Relaxed structures from a DFT study of Ru at the coincidence interface of Ir(111) with N-terminated wurtzite AlN(000-1)

They can include metastable forms and reference structures, such as a clean host or a free molecule. Learned potentials proposed many of the starting structures, and made any amorphous part.

A slab (Al36Ir69N36Ru, net moment 3.9 μB), relaxed in r2SCAN with the first 30 atoms held:
142
Lattice="8.1561 4.7089 0 -8.1561 4.7089 0 0 0 34.36" pbc="T T F"
N -0.908 1.564 13.789
N -3.626 3.134 13.798
N 1.811 3.134 13.798
N -3.626 6.273 13.789
N 1.811 6.273 13.789
N -0.908 7.843 13.798
N -6.345 4.703 13.885
N -0.908 4.703 13.885
N 4.53 4.703 13.885
Al -2.703 1.592 14.441
Al 2.735 1.592 14.441
Al 0.014 3.104 14.441
Al -2.753 4.704 14.441
Al 2.684 4.704 14.441
Al 8.121 4.704 14.441
Al 0.016 6.301 14.441
Al -2.704 7.813 14.441
Al 2.733 7.813 14.441
Ir -2.273 2.333 16.893
Ir 3.165 2.333 16.893
Ir 0.44 2.362 16.893
Ir -6.345 4.703 16.882
Ir -3.609 4.707 16.893
Ir -0.908 4.703 16.882
Ir 1.828 4.707 16.893
Ir 4.53 4.703 16.882
Ir 7.265 4.707 16.893
Ir 0.446 7.042 16.893
Ir -2.278 7.071 16.893
Ir 3.159 7.071 16.893
Ru 0.866 1.494 5.345
N 0.087 0.147 6.365
N 2.57 1.606 6.42
N 0.112 3.025 6.424
N -2.711 1.575 6.53
N -5.429 3.141 6.529
N 5.424 3.145 6.486
N 0.02 6.267 6.487
N -2.724 4.694 6.578
N 2.738 4.734 6.684
Al -3.663 3.064 6.94
Al -0.846 4.724 6.858
Al 4.612 4.72 6.924
Al -3.636 6.334 6.864
Al 1.789 6.349 6.932
Al -0.96 7.748 6.867
Al -1.04 1.621 7.1
Al -6.226 4.613 7.092
Al 1.847 3.191 7.157
N -0.905 4.661 8.817
N -3.663 6.253 8.827
N -0.887 7.876 8.829
N -3.62 3.143 8.914
N -6.354 4.719 8.943
N 4.515 4.706 8.902
N 1.822 6.262 8.915
N -0.888 1.563 8.955
N 1.816 3.14 9.001
Al -2.718 4.697 9.408
Al -0.003 6.268 9.355
Al 5.414 6.272 9.43
Al -2.722 7.845 9.354
Al 2.729 7.83 9.431
Al -0.01 3.145 9.492
Al 2.738 4.729 9.483
Al -5.431 6.265 9.493
Al -0.002 9.4 9.478
N -2.706 4.711 11.335
N -0.015 6.264 11.312
N -2.721 7.841 11.312
N -5.443 3.142 11.355
N -0.01 3.147 11.381
N 2.73 4.707 11.384
N -5.436 6.264 11.381
N 5.432 6.265 11.354
N 0.005 9.406 11.373
Al -0.914 1.562 11.901
Al -3.624 3.137 11.889
Al 1.815 3.139 11.909
Al -6.343 4.696 11.937
Al -0.911 4.716 11.928
Al 4.539 4.696 11.918
Al -3.614 6.276 11.895
Al 1.802 6.277 11.886
Al -0.914 7.831 11.889
Ir -0.91 1.563 19.11
Ir 1.82 1.558 19.092
Ir -4.997 3.912 19.091
Ir -2.269 3.93 19.093
Ir 0.44 3.912 19.091
Ir 3.168 3.93 19.093
Ir 5.877 3.912 19.091
Ir -3.628 6.272 19.11
Ir -0.898 6.267 19.093
Ir 1.809 6.272 19.11
Ir 4.539 6.267 19.093
Ir 0.45 8.639 19.093
Ir 0.455 0.785 21.32
Ir -3.627 3.134 21.294
Ir -0.915 3.139 21.312
Ir 1.81 3.134 21.294
Ir 4.522 3.139 21.311
Ir -4.988 5.48 21.31
Ir -2.264 5.494 21.32
Ir 0.45 5.479 21.31
Ir 3.174 5.494 21.32
Ir 5.887 5.48 21.31
Ir -0.909 7.843 21.294
Ir 1.803 7.848 21.311
Ir -2.268 2.353 23.531
Ir 0.455 2.353 23.541
Ir 3.169 2.353 23.531
Ir -6.343 4.703 23.516
Ir -3.63 4.701 23.541
Ir -0.906 4.703 23.516
Ir 1.808 4.702 23.541
Ir 4.532 4.703 23.516
Ir 7.245 4.701 23.541
Ir -2.264 7.062 23.541
Ir 0.45 7.062 23.531
Ir 3.174 7.062 23.541
Ir -0.896 1.562 25.747
Ir -2.29 3.899 25.749
Ir 3.147 3.899 25.748
Ir -3.615 6.271 25.747
Ir 1.823 6.271 25.747
Ir 0.429 8.608 25.748
Ir 1.819 1.592 25.752
Ir -4.964 3.908 25.774
Ir 0.473 3.908 25.774
Ir 5.911 3.908 25.774
Ir -0.899 6.301 25.752
Ir 4.538 6.301 25.752
Ir 0.526 0.726 27.828
Ir -2.192 5.436 27.828
Ir 3.245 5.434 27.828
Ir -1 3.127 27.858
Ir 4.437 3.126 27.858
Ir -5.007 5.584 27.863
Ir 0.431 5.584 27.863
Ir 5.868 5.584 27.863
Ir 1.718 7.836 27.858

A slab (Al36Ir68N36Ru, net moment 5.9 μB), relaxed in r2SCAN with the first 30 atoms held:
141
Lattice="8.1561 4.7089 0 -8.1561 4.7089 0 0 0 34.36" pbc="T T F"
N -0.908 1.564 13.789
N -3.626 3.134 13.798
N 1.811 3.134 13.798
N -3.626 6.273 13.789
N 1.811 6.273 13.789
N -0.908 7.843 13.798
N -6.345 4.703 13.885
N -0.908 4.703 13.885
N 4.53 4.703 13.885
Al -2.703 1.592 14.441
Al 2.735 1.592 14.441
Al 0.014 3.104 14.441
Al -2.753 4.704 14.441
Al 2.684 4.704 14.441
Al 8.121 4.704 14.441
Al 0.016 6.301 14.441
Al -2.704 7.813 14.441
Al 2.733 7.813 14.441
Ir -2.273 2.333 16.893
Ir 3.165 2.333 16.893
Ir 0.44 2.362 16.893
Ir -6.345 4.703 16.882
Ir -3.609 4.707 16.893
Ir -0.908 4.703 16.882
Ir 1.828 4.707 16.893
Ir 4.53 4.703 16.882
Ir 7.265 4.707 16.893
Ir 0.446 7.042 16.893
Ir -2.278 7.071 16.893
Ir 3.159 7.071 16.893
N -2.717 1.568 6.5
N -5.436 6.277 6.5
N 0.001 6.277 6.5
N 0.001 3.136 6.635
N -2.719 4.706 6.635
N 2.718 4.706 6.635
N -2.718 7.845 6.635
N 2.72 7.845 6.635
N 0 9.415 6.635
Al -0.979 1.567 6.965
Al -3.588 3.073 6.964
Al 1.849 3.074 6.965
Al -6.307 4.769 6.957
Al -0.869 4.769 6.957
Al 4.568 4.769 6.957
Al -3.697 6.276 6.965
Al 1.74 6.276 6.965
Al -0.869 7.782 6.965
N -0.892 1.565 8.91
N -3.633 3.148 8.908
N 1.804 3.148 8.908
N -6.352 4.691 8.896
N -0.915 4.691 8.896
N 4.522 4.691 8.896
N -3.61 6.274 8.91
N 1.827 6.274 8.91
N -0.915 7.857 8.908
Al -5.441 6.27 9.41
Al -0.003 6.27 9.41
Al 5.434 6.271 9.41
Al -0.003 3.139 9.451
Al 5.435 3.139 9.451
Al -2.715 4.704 9.451
Al 2.722 4.704 9.451
Al 2.716 7.848 9.451
Al 0.004 9.413 9.451
N -5.443 6.266 11.341
N -0.006 6.267 11.341
N 5.431 6.267 11.341
N -5.442 3.142 11.362
N -0.005 3.142 11.362
N 5.432 3.142 11.362
N -2.711 4.703 11.362
N 2.726 4.703 11.362
N 0.008 9.412 11.362
Al -0.91 1.565 11.893
Al -3.625 3.132 11.898
Al 1.812 3.132 11.898
Al -6.343 4.706 11.927
Al -0.906 4.706 11.926
Al 4.531 4.706 11.927
Al -3.628 6.274 11.893
Al 1.809 6.274 11.893
Al -0.906 7.841 11.898
Ir -0.909 1.563 19.11
Ir 1.821 1.558 19.092
Ir -4.997 3.913 19.091
Ir -2.269 3.93 19.093
Ir 0.44 3.912 19.09
Ir 3.169 3.93 19.093
Ir 5.877 3.912 19.091
Ir -3.628 6.272 19.11
Ir -0.899 6.266 19.093
Ir 1.809 6.272 19.11
Ir 4.539 6.267 19.092
Ir 0.45 8.639 19.093
Ir 0.456 0.785 21.321
Ir -3.627 3.132 21.29
Ir -0.915 3.14 21.312
Ir 1.808 3.135 21.291
Ir 4.522 3.138 21.313
Ir -4.987 5.48 21.312
Ir -2.265 5.495 21.322
Ir 0.449 5.479 21.311
Ir 3.174 5.494 21.321
Ir 5.886 5.479 21.311
Ir -0.907 7.844 21.29
Ir 1.803 7.849 21.313
Ir 3.175 2.349 23.538
Ir -2.268 2.354 23.53
Ir 0.456 2.353 23.541
Ir -6.343 4.703 23.519
Ir -3.631 4.709 23.548
Ir -0.907 4.704 23.519
Ir 1.808 4.7 23.541
Ir 4.531 4.702 23.519
Ir 7.244 4.7 23.54
Ir -2.271 7.059 23.548
Ir 0.449 7.061 23.531
Ir 3.174 7.063 23.54
Ir -0.895 1.562 25.742
Ir -2.299 3.911 25.748
Ir 3.152 3.888 25.749
Ru -3.617 6.273 25.748
Ir 1.823 6.27 25.742
Ir 4.54 6.303 25.747
Ir 0.427 8.606 25.744
Ir 1.83 1.592 25.752
Ir -4.959 3.918 25.772
Ir 0.476 3.908 25.772
Ir 5.905 3.899 25.772
Ir -0.914 6.302 25.752
Ir 0.524 0.717 27.823
Ir -0.996 3.132 27.848
Ir 4.439 3.118 27.848
Ir -2.211 5.441 27.818
Ir 3.251 5.441 27.822
Ir -4.995 5.585 27.854
Ir 0.428 5.578 27.855
Ir 5.87 5.586 27.858
Ir 1.718 7.833 27.854

A slab (Al36Ir68N36Ru, net moment 5.9 μB), relaxed in r2SCAN with the first 30 atoms held:
141
Lattice="8.1561 4.7089 0 -8.1561 4.7089 0 0 0 34.36" pbc="T T F"
N -0.908 1.564 13.789
N -3.626 3.134 13.798
N 1.811 3.134 13.798
N -3.626 6.273 13.789
N 1.811 6.273 13.789
N -0.908 7.843 13.798
N -6.345 4.703 13.885
N -0.908 4.703 13.885
N 4.53 4.703 13.885
Al -2.703 1.592 14.441
Al 2.735 1.592 14.441
Al 0.014 3.104 14.441
Al -2.753 4.704 14.441
Al 2.684 4.704 14.441
Al 8.121 4.704 14.441
Al 0.016 6.301 14.441
Al -2.704 7.813 14.441
Al 2.733 7.813 14.441
Ir -2.273 2.333 16.893
Ir 3.165 2.333 16.893
Ir 0.44 2.362 16.893
Ir -6.345 4.703 16.882
Ir -3.609 4.707 16.893
Ir -0.908 4.703 16.882
Ir 1.828 4.707 16.893
Ir 4.53 4.703 16.882
Ir 7.265 4.707 16.893
Ir 0.446 7.042 16.893
Ir -2.278 7.071 16.893
Ir 3.159 7.071 16.893
N -2.717 1.568 6.5
N -5.436 6.277 6.5
N 0.002 6.277 6.5
N 0.001 3.136 6.635
N -2.719 4.707 6.635
N 2.718 4.707 6.635
N -2.718 7.845 6.635
N 2.72 7.845 6.635
N 0 9.416 6.635
Al -0.979 1.567 6.966
Al -3.588 3.074 6.965
Al 1.85 3.074 6.965
Al -6.307 4.769 6.956
Al -0.869 4.769 6.956
Al 4.568 4.769 6.956
Al -3.697 6.276 6.965
Al 1.74 6.276 6.966
Al -0.869 7.783 6.965
N -0.892 1.565 8.91
N -3.633 3.148 8.908
N 1.804 3.148 8.908
N -6.352 4.691 8.896
N -0.915 4.691 8.896
N 4.522 4.691 8.896
N -3.61 6.274 8.91
N 1.827 6.274 8.91
N -0.915 7.857 8.908
Al -5.441 6.271 9.41
Al -0.003 6.271 9.41
Al 5.434 6.271 9.41
Al -0.003 3.139 9.451
Al 5.435 3.139 9.451
Al -2.715 4.704 9.451
Al 2.722 4.704 9.451
Al 2.716 7.848 9.451
Al 0.004 9.413 9.451
N -5.443 6.266 11.341
N -0.006 6.267 11.341
N 5.431 6.266 11.34
N -5.442 3.142 11.362
N -0.005 3.143 11.362
N 5.433 3.142 11.362
N -2.711 4.703 11.362
N 2.726 4.703 11.362
N 0.008 9.412 11.362
Al -0.91 1.565 11.893
Al -3.625 3.132 11.898
Al 1.812 3.132 11.898
Al -6.343 4.706 11.927
Al -0.906 4.706 11.927
Al 4.531 4.706 11.927
Al -3.628 6.274 11.893
Al 1.809 6.274 11.893
Al -0.906 7.841 11.898
Ir -0.909 1.564 19.108
Ir 1.82 1.557 19.091
Ir -4.997 3.912 19.092
Ir -2.269 3.93 19.093
Ir 0.441 3.912 19.091
Ir 3.169 3.93 19.094
Ir 5.877 3.912 19.092
Ir -3.628 6.273 19.11
Ir -0.898 6.266 19.093
Ir 1.81 6.272 19.11
Ir 4.539 6.266 19.093
Ir 0.449 8.639 19.093
Ir 0.457 0.782 21.314
Ir -3.626 3.131 21.293
Ir -0.915 3.135 21.32
Ir 1.812 3.133 21.293
Ir 4.523 3.136 21.323
Ir -4.988 5.475 21.305
Ir -2.261 5.492 21.314
Ir 0.447 5.479 21.306
Ir 3.178 5.491 21.317
Ir 5.887 5.478 21.305
Ir -0.908 7.841 21.294
Ir 1.804 7.843 21.32
Ir -2.271 2.347 23.536
Ir 0.458 2.35 23.541
Ir 3.165 2.351 23.538
Ir -6.345 4.706 23.517
Ir -3.63 4.7 23.531
Ir -0.907 4.704 23.518
Ir 1.81 4.698 23.53
Ir 4.517 4.697 23.54
Ir 7.244 4.7 23.529
Ir -2.263 7.056 23.544
Ir 0.447 7.056 23.539
Ir 3.174 7.058 23.544
Ir -0.9 1.574 25.742
Ir -2.295 3.904 25.743
Ru 3.149 3.909 25.746
Ir -3.626 6.29 25.739
Ir 1.823 6.273 25.74
Ir 0.423 8.616 25.743
Ir 1.824 1.605 25.77
Ir -4.958 3.911 25.759
Ir 0.501 3.913 25.756
Ir 5.911 3.914 25.755
Ir -0.902 6.298 25.774
Ir 4.534 6.29 25.768
Ir 0.425 0.699 27.843
Ir -0.928 3.217 27.823
Ir 4.472 3.21 27.818
Ir -2.304 5.385 27.843
Ir 3.138 5.381 27.838
Ir 1.765 7.926 27.824
Ir 0.54 5.445 27.865
Ir -4.914 5.474 27.863
Ir 5.953 5.454 27.859

A slab (Al36Ir68N36Ru, net moment 5.9 μB), relaxed in r2SCAN with the first 30 atoms held:
141
Lattice="8.1561 4.7089 0 -8.1561 4.7089 0 0 0 34.36" pbc="T T F"
N -0.908 1.564 13.789
N -3.626 3.134 13.798
N 1.811 3.134 13.798
N -3.626 6.273 13.789
N 1.811 6.273 13.789
N -0.908 7.843 13.798
N -6.345 4.703 13.885
N -0.908 4.703 13.885
N 4.53 4.703 13.885
Al -2.703 1.592 14.441
Al 2.735 1.592 14.441
Al 0.014 3.104 14.441
Al -2.753 4.704 14.441
Al 2.684 4.704 14.441
Al 8.121 4.704 14.441
Al 0.016 6.301 14.441
Al -2.704 7.813 14.441
Al 2.733 7.813 14.441
Ir -2.273 2.333 16.893
Ir 3.165 2.333 16.893
Ir 0.44 2.362 16.893
Ir -6.345 4.703 16.882
Ir -3.609 4.707 16.893
Ir -0.908 4.703 16.882
Ir 1.828 4.707 16.893
Ir 4.53 4.703 16.882
Ir 7.265 4.707 16.893
Ir 0.446 7.042 16.893
Ir -2.278 7.071 16.893
Ir 3.159 7.071 16.893
N -2.717 1.568 6.5
N -5.436 6.277 6.5
N 0.002 6.277 6.5
N 0.001 3.136 6.635
N -2.719 4.707 6.635
N 2.719 4.707 6.635
N -2.718 7.845 6.635
N 2.72 7.845 6.635
N 0 9.415 6.635
Al -0.978 1.567 6.965
Al -3.588 3.074 6.965
Al 1.85 3.074 6.965
Al -6.306 4.769 6.956
Al -0.869 4.769 6.956
Al 4.568 4.77 6.956
Al -3.697 6.276 6.965
Al 1.74 6.276 6.966
Al -0.869 7.783 6.965
N -0.891 1.565 8.91
N -3.633 3.148 8.908
N 1.804 3.148 8.908
N -6.352 4.691 8.896
N -0.915 4.691 8.896
N 4.522 4.691 8.896
N -3.61 6.274 8.91
N 1.827 6.274 8.91
N -0.915 7.857 8.908
Al -5.441 6.271 9.41
Al -0.003 6.271 9.41
Al 5.434 6.271 9.41
Al -0.003 3.139 9.451
Al 5.435 3.139 9.451
Al -2.715 4.704 9.451
Al 2.723 4.704 9.451
Al 2.716 7.848 9.451
Al 0.004 9.413 9.451
N -5.443 6.267 11.341
N -0.006 6.266 11.341
N 5.431 6.266 11.34
N -5.442 3.143 11.362
N -0.005 3.143 11.362
N 5.433 3.143 11.362
N -8.148 4.703 11.362
N -2.711 4.703 11.362
N 2.727 4.703 11.362
Al -0.91 1.565 11.893
Al -3.625 3.132 11.898
Al 1.813 3.132 11.898
Al -6.343 4.706 11.927
Al -0.906 4.706 11.927
Al 4.531 4.706 11.927
Al -3.628 6.274 11.893
Al 1.809 6.274 11.893
Al -0.906 7.841 11.898
Ir -0.91 1.564 19.109
Ir 1.82 1.557 19.091
Ir -4.997 3.912 19.091
Ir -2.269 3.931 19.094
Ir 0.44 3.912 19.093
Ir 3.168 3.93 19.092
Ir 5.877 3.911 19.091
Ir -3.629 6.273 19.108
Ir -0.898 6.265 19.092
Ir 1.808 6.272 19.11
Ir 4.538 6.266 19.092
Ir 0.449 8.64 19.093
Ir 0.459 0.779 21.306
Ir -3.626 3.133 21.294
Ir -0.915 3.137 21.323
Ir 1.81 3.133 21.293
Ir 4.523 3.135 21.321
Ir -4.986 5.48 21.312
Ir -2.26 5.491 21.306
Ir 0.449 5.479 21.314
Ir 3.18 5.493 21.307
Ir 5.889 5.479 21.311
Ir -0.908 7.84 21.293
Ir 1.804 7.844 21.32
Ir -2.268 2.349 23.544
Ir 0.46 2.351 23.539
Ir 3.167 2.351 23.542
Ir -6.345 4.707 23.517
Ir -3.624 4.702 23.529
Ir -0.894 4.699 23.539
Ir 1.81 4.699 23.53
Ir 4.529 4.706 23.518
Ir 7.25 4.701 23.531
Ir -2.259 7.055 23.537
Ir 0.451 7.059 23.544
Ir 3.178 7.057 23.539
Ir -0.899 1.584 25.742
Ir -4.958 3.915 25.745
Ir -2.289 3.911 25.749
Ru 0.473 3.918 25.748
Ir 5.916 3.91 25.746
Ir -3.625 6.287 25.744
Ir 1.808 6.277 25.742
Ir 1.804 1.605 25.77
Ir 3.121 3.911 25.751
Ir -0.907 6.291 25.767
Ir 4.527 6.299 25.774
Ir 0.423 8.618 25.754
Ir -0.874 3.22 27.816
Ir 4.525 3.226 27.822
Ir 0.51 5.388 27.845
Ir 1.839 7.939 27.823
Ir 0.392 0.737 27.858
Ir -4.927 5.42 27.853
Ir -2.319 5.425 27.854
Ir 3.095 5.426 27.86
Ir 5.954 5.395 27.85

A slab (Al36Ir68N36Ru, net moment 3.3 μB), relaxed in r2SCAN with the first 30 atoms held:
141
Lattice="8.1561 4.7089 0 -8.1561 4.7089 0 0 0 34.36" pbc="T T F"
N -0.908 1.564 13.789
N -3.626 3.134 13.798
N 1.811 3.134 13.798
N -3.626 6.273 13.789
N 1.811 6.273 13.789
N -0.908 7.843 13.798
N -6.345 4.703 13.885
N -0.908 4.703 13.885
N 4.53 4.703 13.885
Al -2.703 1.592 14.441
Al 2.735 1.592 14.441
Al 0.014 3.104 14.441
Al -2.753 4.704 14.441
Al 2.684 4.704 14.441
Al 8.121 4.704 14.441
Al 0.016 6.301 14.441
Al -2.704 7.813 14.441
Al 2.733 7.813 14.441
Ir -2.273 2.333 16.893
Ir 3.165 2.333 16.893
Ir 0.44 2.362 16.893
Ir -6.345 4.703 16.882
Ir -3.609 4.707 16.893
Ir -0.908 4.703 16.882
Ir 1.828 4.707 16.893
Ir 4.53 4.703 16.882
Ir 7.265 4.707 16.893
Ir 0.446 7.042 16.893
Ir -2.278 7.071 16.893
Ir 3.159 7.071 16.893
N -2.717 1.568 6.5
N -5.436 6.277 6.5
N 0.002 6.277 6.5
N 0.001 3.136 6.635
N -2.719 4.707 6.635
N 2.719 4.707 6.635
N -2.718 7.845 6.635
N 2.72 7.845 6.635
N 0 9.415 6.635
Al -0.978 1.567 6.966
Al -3.588 3.074 6.965
Al 1.85 3.074 6.965
Al -6.307 4.769 6.957
Al -0.869 4.769 6.957
Al 4.568 4.769 6.957
Al -3.697 6.276 6.965
Al 1.74 6.276 6.966
Al -0.869 7.783 6.965
N -0.891 1.565 8.91
N -3.633 3.148 8.908
N 1.804 3.148 8.908
N -6.352 4.691 8.896
N -0.915 4.691 8.896
N 4.522 4.691 8.896
N -3.61 6.274 8.91
N 1.827 6.274 8.91
N -0.915 7.857 8.908
Al -5.441 6.271 9.41
Al -0.003 6.271 9.41
Al 5.434 6.271 9.41
Al -0.003 3.139 9.451
Al 5.435 3.139 9.451
Al -2.715 4.704 9.451
Al 2.722 4.704 9.451
Al 2.716 7.848 9.451
Al 0.004 9.413 9.451
N -5.443 6.267 11.341
N -0.006 6.267 11.341
N 5.431 6.266 11.341
N -5.442 3.142 11.362
N -0.005 3.143 11.362
N 5.433 3.142 11.362
N -2.711 4.703 11.362
N 2.727 4.703 11.362
N 0.008 9.412 11.362
Al -0.91 1.565 11.893
Al -3.625 3.132 11.898
Al 1.813 3.132 11.898
Al -6.343 4.706 11.927
Al -0.906 4.706 11.927
Al 4.531 4.706 11.927
Al -3.628 6.274 11.893
Al 1.809 6.274 11.893
Al -0.906 7.841 11.898
Ir -0.91 1.564 19.11
Ir 1.819 1.558 19.09
Ir -4.997 3.912 19.093
Ir -2.268 3.931 19.094
Ir 0.44 3.914 19.093
Ir 3.168 3.93 19.092
Ir 5.876 3.911 19.093
Ir -3.629 6.272 19.11
Ir -0.898 6.267 19.091
Ir 1.81 6.273 19.11
Ir 4.539 6.266 19.093
Ir 0.449 8.639 19.09
Ir 0.458 0.783 21.311
Ir -3.626 3.133 21.291
Ir -0.913 3.135 21.32
Ir 1.81 3.132 21.295
Ir 4.524 3.138 21.314
Ir -4.988 5.483 21.311
Ir -2.258 5.495 21.313
Ir 0.451 5.48 21.311
Ir 3.176 5.489 21.314
Ir 5.892 5.479 21.315
Ir -0.907 7.844 21.297
Ir 1.8 7.847 21.314
Ir 0.459 2.347 23.543
Ir -2.272 2.354 23.531
Ir 3.171 2.354 23.535
Ir -6.347 4.706 23.511
Ir -3.627 4.705 23.529
Ir -0.907 4.704 23.518
Ir 1.809 4.699 23.537
Ir 4.53 4.705 23.519
Ir 7.251 4.7 23.544
Ir -2.259 7.063 23.541
Ir 0.449 7.057 23.537
Ir 3.173 7.059 23.533
Ir -4.962 3.912 25.727
Ir -2.291 3.912 25.734
Ir -3.621 6.296 25.74
Ir 1.801 6.274 25.74
Ir 4.529 6.298 25.743
Ir -0.892 1.56 25.761
Ir 1.811 1.586 25.788
Ir 0.477 3.901 25.767
Ir 3.146 3.901 25.76
Ir 5.926 3.911 25.779
Ir -0.901 6.302 25.779
Ir 0.43 8.619 25.79
Ir -0.993 3.186 27.84
Ir 4.525 3.207 27.838
Ir -4.92 5.391 27.846
Ir 5.842 5.54 27.848
Ir 1.91 7.881 27.833
Ru 0.478 0.76 27.856
Ir -2.306 5.437 27.855
Ir 0.47 5.423 27.851
Ir 3.145 5.484 27.856

A slab (Al36Ir69N36Ru, net moment 2.1 μB), relaxed in r2SCAN with the first 30 atoms held:
142
Lattice="8.1561 4.7089 0 -8.1561 4.7089 0 0 0 34.36" pbc="T T F"
N -0.908 1.564 13.789
N -3.626 3.134 13.798
N 1.811 3.134 13.798
N -3.626 6.273 13.789
N 1.811 6.273 13.789
N -0.908 7.843 13.798
N -6.345 4.703 13.885
N -0.908 4.703 13.885
N 4.53 4.703 13.885
Al -2.703 1.592 14.441
Al 2.735 1.592 14.441
Al 0.014 3.104 14.441
Al -2.753 4.704 14.441
Al 2.684 4.704 14.441
Al 8.121 4.704 14.441
Al 0.016 6.301 14.441
Al -2.704 7.813 14.441
Al 2.733 7.813 14.441
Ir -2.273 2.333 16.893
Ir 3.165 2.333 16.893
Ir 0.44 2.362 16.893
Ir -6.345 4.703 16.882
Ir -3.609 4.707 16.893
Ir -0.908 4.703 16.882
Ir 1.828 4.707 16.893
Ir 4.53 4.703 16.882
Ir 7.265 4.707 16.893
Ir 0.446 7.042 16.893
Ir -2.278 7.071 16.893
Ir 3.159 7.071 16.893
Ru -0.772 7.876 5.928
Al -3.765 6.191 6.026
N 2.666 1.544 6.303
N -0.001 6.271 6.287
N 0.012 9.378 6.302
N -2.652 7.71 6.38
N 0.04 3.049 6.459
N -5.389 3.132 6.506
N -2.656 4.854 6.507
N 5.431 6.268 6.541
N 2.746 4.674 6.603
Al -0.858 4.538 6.688
Al -0.963 1.613 6.9
Al 1.806 3.052 6.862
Al -3.599 3.151 6.914
Al -6.214 4.685 6.885
Al 1.897 6.331 6.946
Al 4.605 4.716 6.971
Al -2.01 6.477 7.854
N -0.892 1.526 8.847
N 1.841 3.14 8.837
N -6.371 4.717 8.818
N -0.956 4.84 8.751
N -3.61 3.156 8.899
N 4.521 4.695 8.896
N 1.793 6.267 8.871
N -3.509 6.321 9.027
N -1.024 7.738 9.014
Al 0.006 3.142 9.302
Al -2.718 1.571 9.374
Al -5.435 3.151 9.364
Al 2.713 4.701 9.422
Al -5.401 6.276 9.363
Al -0.026 9.362 9.395
Al -2.744 4.658 9.52
Al 0.043 6.277 9.523
Al 5.372 3.24 9.662
N -0.011 3.152 11.271
N 2.723 4.707 11.343
N -5.442 6.263 11.314
N 5.433 6.266 11.327
N 2.711 7.852 11.317
N 0.005 9.4 11.326
N -2.696 4.691 11.396
N 0.006 6.248 11.397
N 5.411 3.175 11.492
Al -0.905 1.566 11.863
Al -3.632 3.12 11.894
Al 1.806 3.129 11.872
Al -6.346 4.704 11.902
Al -0.894 4.685 11.949
Al -3.638 6.268 11.904
Al 1.826 6.278 11.902
Al -0.901 7.845 11.913
Al 4.512 4.743 11.968
Ir -0.91 1.563 19.11
Ir 1.82 1.558 19.092
Ir -4.997 3.912 19.091
Ir -2.269 3.93 19.093
Ir 0.44 3.912 19.091
Ir 3.168 3.93 19.093
Ir 5.877 3.912 19.091
Ir -3.628 6.272 19.11
Ir -0.899 6.267 19.093
Ir 1.809 6.272 19.11
Ir 4.539 6.267 19.093
Ir 0.45 8.639 19.093
Ir 0.455 0.785 21.32
Ir -3.627 3.134 21.294
Ir -0.915 3.139 21.312
Ir 1.81 3.134 21.294
Ir 4.522 3.139 21.312
Ir -4.988 5.48 21.31
Ir -2.264 5.494 21.321
Ir 0.45 5.48 21.31
Ir 3.174 5.494 21.32
Ir 5.887 5.479 21.311
Ir -0.909 7.843 21.294
Ir 1.803 7.848 21.312
Ir -2.268 2.353 23.531
Ir 0.455 2.353 23.541
Ir 3.169 2.353 23.531
Ir -6.343 4.703 23.516
Ir -3.63 4.701 23.541
Ir -0.906 4.703 23.516
Ir 1.808 4.702 23.541
Ir 4.532 4.703 23.516
Ir 7.245 4.701 23.541
Ir -2.264 7.062 23.542
Ir 0.45 7.062 23.531
Ir 3.174 7.062 23.541
Ir -0.896 1.562 25.747
Ir -2.29 3.899 25.748
Ir 3.147 3.899 25.748
Ir -3.615 6.271 25.747
Ir 1.822 6.271 25.748
Ir 0.429 8.608 25.749
Ir 1.819 1.592 25.752
Ir -4.964 3.908 25.774
Ir 0.473 3.908 25.774
Ir 5.911 3.908 25.774
Ir -0.9 6.301 25.752
Ir 4.538 6.301 25.752
Ir 0.526 0.726 27.828
Ir -2.194 5.433 27.828
Ir 3.244 5.435 27.828
Ir -1 3.127 27.858
Ir 4.437 3.128 27.858
Ir -5.005 5.584 27.863
Ir 0.431 5.584 27.863
Ir 5.868 5.584 27.863
Ir 1.719 7.835 27.858
